Q: What does r²SCAN give for antiperovskite AlCGd3 ((001) in-plane biaxial strain of -1.2%)?
A: The lowest optical-branch frequency at the BZ center (negative for an imaginary mode) is 59.03 1/cm.

Q: What does MACE-MPA-0 (machine-learned potential) give for LuZrPd2Sb2 (space group P-3m1)?
A: The lowest optical-branch frequency at the BZ center (negative for an imaginary mode) is -31.03 1/cm.

Task: estimate the PET-MAD-S 1.6 (machine-learned potential) result for cubic MoV2W (space group Fm-3m).
Answer: lowest optical-branch frequency at the BZ center (negative for an imaginary mode) 176.2 1/cm

Task: estimate the HSE06 result for A15 V3Sb (space group Pm-3n).
Answer: lowest optical-branch frequency at the BZ center (negative for an imaginary mode) -93.16 1/cm

Task: estimate the HSE06 result for orthorhombic AuCsMgTe2 (space group Cmme).
Answer: lowest optical-branch frequency at the BZ center (negative for an imaginary mode) 16.67 1/cm

Q: What does r²SCAN give for orthorhombic Se3Te2Zn5 (space group Imm2)?
A: The lowest optical-branch frequency at the BZ center (negative for an imaginary mode) is 46.77 1/cm.

Task: estimate the PET-OMAD-S (machine-learned potential) result for monoclinic Cd3Sn2Te5 (space group C2/m).
Answer: lowest optical-branch frequency at the BZ center (negative for an imaginary mode) 32.04 1/cm

Q: What does r²SCAN give for PtAlSn (space group F-43m)?
A: The lowest optical-branch frequency at the BZ center (negative for an imaginary mode) is 166.5 1/cm.

Q: What does BEEF-vdW give for γ-GaSe (space group R3m) (+0.8% uniaxial strain along [11-20]) (remark: doubtful: the differences between the cells may be largely numerical noise or rounding)?
A: The lowest optical-branch frequency at the BZ center (negative for an imaginary mode) is 49.93 1/cm.

Q: What does LDA give for rhombohedral HgTe4Zn3 (space group R3m)?
A: The lowest optical-branch frequency at the BZ center (negative for an imaginary mode) is 22.94 1/cm.

Q: What does PET-OMat-S (machine-learned potential) give for tetragonal AgAuPtY (space group I-4m2) (uniaxially strained by +1% along [001])?
A: The lowest optical-branch frequency at the BZ center (negative for an imaginary mode) is 87.92 1/cm.

Task: estimate the r²SCAN result for monoclinic Au2CuFrSe2 (space group C2/m) (uniaxially strained by -1% along [010]).
Answer: lowest optical-branch frequency at the BZ center (negative for an imaginary mode) 35.08 1/cm, average electronic part of the relative permittivity 5.330 and orientationally averaged refractive index in the long-wavelength limit 2.309

Task: estimate the PBEsol result for SeO2 (space group Ama2).
Answer: lowest optical-branch frequency at the BZ center (negative for an imaginary mode) 109.2 1/cm

Task: estimate the Stillinger-Weber (force field) result for Cd4ZnSTe4 (space group R3m).
Answer: lowest optical-branch frequency at the BZ center (negative for an imaginary mode) 30.99 1/cm

Task: estimate the LDA result for rhombohedral scandium sesquitelluride (space group R-3c).
Answer: lowest optical-branch frequency at the BZ center (negative for an imaginary mode) 56.98 1/cm

Task: estimate the PBEsol result for trigonal Cd2SeTe (space group P3m1).
Answer: lowest optical-branch frequency at the BZ center (negative for an imaginary mode) 23.45 1/cm

Task: estimate the rigid-ion Morse (force field) result for pyrite-type tin(IV) oxide (space group Pa-3).
Answer: lowest optical-branch frequency at the BZ center (negative for an imaginary mode) 129.4 1/cm

Q: What does vdW-DF2 give for In2Al2AsSb3 (space group Pmm2)?
A: The lowest optical-branch frequency at the BZ center (negative for an imaginary mode) is 40.66 1/cm.

Q: What does PET-OMat-S (machine-learned potential) give for tetragonal CuOScTe (space group P4/nmm)?
A: The lowest optical-branch frequency at the BZ center (negative for an imaginary mode) is 49.96 1/cm.

Task: estimate the PBEsol result for monoclinic Na2RbS6Sc3 (space group Cm).
Answer: lowest optical-branch frequency at the BZ center (negative for an imaginary mode) 91.72 1/cm, average electronic part of the relative permittivity 6.077 and orientationally averaged refractive index in the long-wavelength limit 2.465

Q: What does PET-MAD-S 1.6 (machine-learned potential) give for orthorhombic Mg2PbS2Se (space group Cmc21)?
A: The lowest optical-branch frequency at the BZ center (negative for an imaginary mode) is 46.45 1/cm.

Task: estimate the BEEF-vdW result for trigonal molybdenum hemicarbide (space group P-3m1).
Answer: lowest optical-branch frequency at the BZ center (negative for an imaginary mode) 189.1 1/cm

Task: estimate the MACE-MPA-0 (machine-learned potential) result for Ba2SrMgS4 (space group P2/m).
Answer: lowest optical-branch frequency at the BZ center (negative for an imaginary mode) -59.61 1/cm

Q: What does PET-MAD-S 1.6+D3(BJ) (machine-learned potential) give for monoclinic S2Sb (space group C2/m) ((001) in-plane biaxial strain of -1%)?
A: The lowest optical-branch frequency at the BZ center (negative for an imaginary mode) is 55.22 1/cm.